DFT results

formula, symmetry, theory, V/N [A^3/atom]
Zn4MgSe4Te, No. 44, HSE06 hybrid DFT, 24.9